Computed values

| crystal | system | theory | remark | result |
|---|---|---|---|---|
| amorphous Ga-Zn mixed oxide with a molar Ga-to-Zn ratio of 1:5 | O atom (of those within 4 Å) whose 1s level changes most at interstitial H (charge -1) | HSE06 on r2SCAN geometries | such values missed their lab check; a learned potential made the glass; some sites include a lasting rearrangement of the glass; most sites probably have a lower form | mean absolute ¹⁷O NQCC (C_Q) of 8 oxygen sites 3.28 MHz; minimum magnitude of the ¹⁷O quadrupolar coupling constant C_Q over 8 sites 1.66 MHz; max abs(C_Q) of ¹⁷O over 8 sites 5.06 MHz; spread (1 s.d.) in the absolute value of the nuclear quadrupole coupling constant C_Q of ¹⁷O among 8 sites 1.27 MHz |
| a-In–Ga–Zn–O with cation ratio In:Ga:Zn = 2:1:1 | O atom (of those within 4 Å) whose 1s level changes most at an O vacancy holding one H (charge -1; with two electrons trapped on metals) | LAK on r2SCAN geometries | such values missed their lab check; a learned potential made the glass; most sites may ionize in a larger cell; some sites aren't minima in HSE06; some sites include a lasting rearrangement of the glass; most sites are probably less stable than at charge +1 | mean absolute ¹⁷O NQCC (C_Q) of 17 oxygen sites 3.87 MHz; minimum magnitude of the ¹⁷O quadrupolar coupling constant C_Q over 17 sites 1.56 MHz; max abs(C_Q) of ¹⁷O over 17 sites 5.73 MHz; spread (1 s.d.) in the absolute value of the nuclear quadrupole coupling constant C_Q of ¹⁷O among 17 sites 1.26 MHz; average magnitude of C_Q = e²qQ/h for ¹⁷O over the 4 sites with a bonding environment of 2 In and 1 Ga 4.77 MHz; size of the quadrupole coupling C_Q of ¹⁷O (mean over the 3 sites where it's bonded to 3 In) 4.82 MHz |
| amorphous phase of InGaZnO4 (3 K/ps quench) | hydroxyl's O at interstitial H (charge +1) | HSE06 on r2SCAN geometries | such values missed their lab check; a learned potential made the glass; some sites include a lasting rearrangement of the glass | mean absolute ¹⁷O NQCC (C_Q) of 26 oxygen sites 5.42 MHz; minimum magnitude of the ¹⁷O quadrupolar coupling constant C_Q over 26 sites 2.72 MHz; max abs(C_Q) of ¹⁷O over 26 sites 7.15 MHz; spread (1 s.d.) in the absolute value of the nuclear quadrupole coupling constant C_Q of ¹⁷O among 26 sites 1.06 MHz; average magnitude of C_Q = e²qQ/h for ¹⁷O over the 4 sites with a bonding environment of 2 In and 1 Zn 5.62 MHz; average magnitude of C_Q = e²qQ/h for ¹⁷O over the 3 sites with a bonding environment of 1 In and 1 Ga 5.45 MHz |
| a-In–Ga–Zn–O with cation ratio In:Ga:Zn = 1:4:1 | hydroxyl's O at interstitial H (charge +1) | LAK on r2SCAN geometries | such values missed their lab check; a learned potential made the glass; some sites include a lasting rearrangement of the glass | mean absolute ¹⁷O NQCC (C_Q) of 8 oxygen sites 6.18 MHz; minimum magnitude of the ¹⁷O quadrupolar coupling constant C_Q over 8 sites 4.39 MHz; max abs(C_Q) of ¹⁷O over 8 sites 7.24 MHz; spread (1 s.d.) in the absolute value of the nuclear quadrupole coupling constant C_Q of ¹⁷O among 8 sites 0.91 MHz |
| amorphous Ga-Zn mixed oxide with a molar Ga-to-Zn ratio of 1:2 | hydroxyl's O at interstitial H (charge +1) | LAK on r2SCAN geometries | such values missed their lab check; a learned potential made the glass; most sites include a lasting rearrangement of the glass | mean absolute ¹⁷O NQCC (C_Q) of 8 oxygen sites 6.03 MHz; minimum magnitude of the ¹⁷O quadrupolar coupling constant C_Q over 8 sites 4.82 MHz; max abs(C_Q) of ¹⁷O over 8 sites 6.79 MHz; spread (1 s.d.) in the absolute value of the nuclear quadrupole coupling constant C_Q of ¹⁷O among 8 sites 0.70 MHz |
| amorphous In2O3 | O atom (of those within 4 Å) whose 1s level changes most at an O vacancy holding one H (charge +1) | LAK on r2SCAN geometries | such values missed their lab check; a learned potential made the glass; some sites include a lasting rearrangement of the glass | mean absolute ¹⁷O NQCC (C_Q) of 12 oxygen sites 3.73 MHz; minimum magnitude of the ¹⁷O quadrupolar coupling constant C_Q over 12 sites 1.52 MHz; max abs(C_Q) of ¹⁷O over 12 sites 5.62 MHz; spread (1 s.d.) in the absolute value of the nuclear quadrupole coupling constant C_Q of ¹⁷O among 12 sites 1.36 MHz; size of the quadrupole coupling C_Q of ¹⁷O (mean over the 7 sites where it's bonded to 3 In) 4.74 MHz; size of the quadrupole coupling C_Q of ¹⁷O (mean over the 5 sites where it's bonded to 4 In) 2.32 MHz |
| amorphous In-Zn mixed oxide with a molar In-to-Zn ratio of 1:5 | O atom (of those within 4 Å) whose 1s level changes most at an O vacancy (charge 0) | LAK on r2SCAN geometries | such values missed their lab check; a learned potential made the glass; some sites may ionize in a larger cell | mean absolute ¹⁷O NQCC (C_Q) of 8 oxygen sites 2.62 MHz; minimum magnitude of the ¹⁷O quadrupolar coupling constant C_Q over 8 sites 1.21 MHz; max abs(C_Q) of ¹⁷O over 8 sites 4.07 MHz; spread (1 s.d.) in the absolute value of the nuclear quadrupole coupling constant C_Q of ¹⁷O among 8 sites 0.99 MHz; average magnitude of C_Q = e²qQ/h for ¹⁷O over the 3 sites with a bonding environment of 1 In and 3 Zn 3.17 MHz; size of the quadrupole coupling C_Q of ¹⁷O (mean over the 3 sites where it's bonded to 4 Zn) 2.15 MHz |
| a-In–Ga–Zn–O with cation ratio In:Ga:Zn = 3:1:2 | O atom (of those within 4 Å) whose 1s level changes most at an O vacancy (charge +2) | LAK on r2SCAN geometries | such values missed their lab check; a learned potential made the glass; some sites include a lasting rearrangement of the glass | mean absolute ¹⁷O NQCC (C_Q) of 21 oxygen sites 3.49 MHz; minimum magnitude of the ¹⁷O quadrupolar coupling constant C_Q over 21 sites 1.86 MHz; max abs(C_Q) of ¹⁷O over 21 sites 5.76 MHz; spread (1 s.d.) in the absolute value of the nuclear quadrupole coupling constant C_Q of ¹⁷O among 21 sites 1.14 MHz; size of the quadrupole coupling C_Q of ¹⁷O (mean over the 3 sites where it's bonded to 2 In, 1 Ga and 1 Zn) 3.04 MHz; average magnitude of C_Q = e²qQ/h for ¹⁷O over the 3 sites with a bonding environment of 2 In and 2 Zn 2.64 MHz |